ordered Si0.625Ge0.375 in P-43m, no. 215 was studied in Tersoff (force field), where its energy of mixing from Ge and Si in the Fd-3m structure equals 7.872 meV/atom.